## LiCu2As2 (space group C2/m), (11-2) surface
r²SCAN results
γ_surf: 0.53 J/m^2